Hf$_2$Ta$_2$O$_9$ in C2/c was studied in r2SCAN, where its formation energy per atom equals -3.40 eV/atom.